* TiSiO4 [F-43m]: LDA enthalpy of formation -3.10 eV per atom
* WAlS4 [P21/c]: HSE06 enthalpy of formation -0.57 eV per atom
* In5B2Sb7 [I-4m2]: PBEsol enthalpy of formation 0.25 eV per atom
* Ti4Ru3Cu [Pmmm]: optB88-vdW (remark: doubtful: it includes the strain energy of another functional's geometry) enthalpy of formation -0.57 eV per atom
* ScCuS2 [P-421m]: optB88-vdW enthalpy of formation -1.46 eV per atom
* Cr2Pt [Fd-3m]: optPBE-vdW enthalpy of formation -0.06 eV per atom
* ordered Si0.5Ge0.5 [I212121]: HSE06 (remark: doubtful: it includes the strain energy of another functional's geometry) enthalpy of formation 0.01 eV per atom
* Ga2Al3PSb4 [R3m]: HSE06 enthalpy of formation -0.31 eV per atom
* Ag2InGa [P4/mmm]: PBEsol enthalpy of formation 0.01 eV per atom
* Cu3Ga3S3Te2Se [P31m]: rev-vdW-DF2 (remark: doubtful: it includes the strain energy of another functional's geometry) enthalpy of formation -0.25 eV per atom
* Ta2W3Nb2 [R-3m]: PET-MAD-S 1.6 (machine-learned potential) enthalpy of formation -0.05 eV per atom
* Sc6Ga2N [Fm-3m]: PBEsol enthalpy of formation -0.83 eV per atom
* CuHg2GaTe3S [Cm]: vdW-DF3-opt1 enthalpy of formation -0.19 eV per atom
* CsZnI3 [Cmc21]: HSE06 enthalpy of formation -1.24 eV per atom
* WAg2Cu [P4/mmm]: mBEEF enthalpy of formation 0.46 eV per atom
* Al3GaN2P2 [Cmm2]: N12 enthalpy of formation -0.51 eV per atom